First-principles data

Compound, Symmetry, System, Method, Result
Li2Pd5Te, "I4/mmm, no. 139", face: (0 0 1), DFT (r2SCAN), surface energy γ of the (001) face with its energetically favored termination 0.58 J/m²
Hf5MnRu4, "P4/mmm, no. 123", face: (0 0 1), DFT (r2SCAN), surface energy γ of the (001) face with its energetically favored termination 1.68 J/m²; work function of the most stable (001) termination 3.63 eV
PbSn(BO3)2, "R-3, no. 148", face: (0 0 1), DFT (r2SCAN), surface energy γ of the (001) face with its energetically favored termination 0.46 J/m²
Ruddlesden-Popper barium orthostannate, -, -, r2SCAN+rVV10, surface energy γ of the (001) face with its energetically favored termination 0.697 J/m²
CeRuPN, "P4/nmm, no. 129", face: (0 0 1), DFT (r2SCAN), surface energy γ of the (001) face with its energetically favored termination 1.08 J/m²
AlN, F-43m, -, r2SCAN+rVV10, surface energy γ of the (001) face with its energetically favored termination 4.183 J/m²
NiAs-type NbS, P63/mmc, face: (0 0 1), r2SCAN+rVV10, surface energy γ of the (001) face with its energetically favored termination 0.82 J/m²; work function of the most stable (001) termination 5.51 eV
SrLaIn, "P6_3/mmc, no. 194", face: (0 0 1), DFT (r2SCAN), surface energy γ of the (001) face with its energetically favored termination 0.60 J/m²; work function of the most stable (001) termination 2.36 eV
scheelite hafnium germanate, -, face: (0 0 1), DFT (r2SCAN), surface energy γ of the (001) face with its energetically favored termination 1.19 J/m²
Y2O2Te, I4/mmm, -, r2SCAN+rVV10, surface energy γ of the (001) face with its energetically favored termination 0.886 J/m²
CuHgSe2, "I-42d, no. 122", -, r2SCAN+rVV10, surface energy γ of the (001) face with its energetically favored termination 0.417 J/m²
MgGa2GeN4, "I-42m, no. 121", face: (0 0 1), DFT (r2SCAN), surface energy γ of the (001) face with its energetically favored termination 2.24 J/m²
ordered Hf0.5Ti0.5C, "R-3m, no. 166", face: (0 0 1), DFT (r2SCAN), surface energy γ of the (001) face with its energetically favored termination 2.93 J/m²; work function of the most stable (001) termination 4.56 eV
Zr4PdCd, "P4/mmm, no. 123", face: (0 0 1), DFT (r2SCAN), surface energy γ of the (001) face with its energetically favored termination 1.02 J/m²; work function of the most stable (001) termination 3.50 eV
MAX-phase Ti2AlN, -, face: (0 0 1), DFT (r2SCAN), surface energy γ of the (001) face with its energetically favored termination 1.97 J/m²; work function of the most stable (001) termination 4.00 eV
zincblende magnesium sulphide, -, -, r2SCAN+rVV10, surface energy γ of the (001) face with its energetically favored termination 1.207 J/m²
hexagonal zirconium monoxide, "P-62m, no. 189", face: (0 0 1), r2SCAN+rVV10, surface energy γ of the (001) face with its energetically favored termination 1.85 J/m²
Zr2InN, "P6_3/mmc, no. 194", face: (0 0 1), DFT (r2SCAN), surface energy γ of the (001) face with its energetically favored termination 1.32 J/m²; work function of the most stable (001) termination 4.01 eV
BiRhTe, "P2_13, no. 198", -, r2SCAN+rVV10, surface energy γ of the (001) face with its energetically favored termination 0.856 J/m²
TlCuTe2, I-42d, -, r2SCAN+rVV10, surface energy γ of the (001) face with its energetically favored termination 0.346 J/m²
Ti4SiN3, "P6_3/mmc, no. 194", face: (0 0 1), DFT (r2SCAN), surface energy γ of the (001) face with its energetically favored termination 2.42 J/m²; work function of the most stable (001) termination 5.18 eV
Ba4GeP4, "P-43n, no. 218", -, r2SCAN+rVV10, surface energy γ of the (001) face with its energetically favored termination 0.545 J/m²
Ba5Cr5O14, P-3m1, face: (0 0 1), DFT (r2SCAN), surface energy γ of the (001) face with its energetically favored termination 0.52 J/m²; work function of the most stable (001) termination 1.79 eV
Ba3NiNb2O9, P-3m1, face: (0 0 1), DFT (r2SCAN), surface energy γ of the (001) face with its energetically favored termination 1.03 J/m²